compound, symmetry, case, theory, remark, result
tetragonal InGa2AlP4, "I-4, no. 82", -, HSE06, -, calculated band gap 2.33 eV
trigonal Pt3Au2, "P-3m1, no. 164", -, HSE06, -, formation energy 0.04 eV/atom
HfTiS4, P-3m1, +3.6% biaxial strain in the (0001) plane, r²SCAN+rVV10, -, volume 21.9 Å³/atom
tetragonal Ag2GaAlO4, "I-4, no. 82", -, SevenNet-0 (machine-learned potential), doubtful: the cell is unstable against strain in DFT, elastic constant C44 18.82 GPa; Poisson's ratio (Hill average) 0.413; longitudinal speed of sound in a polycrystal 4.780 km/s; transverse speed of sound in a polycrystal 1.839 km/s; elastic Debye temperature 260.3 K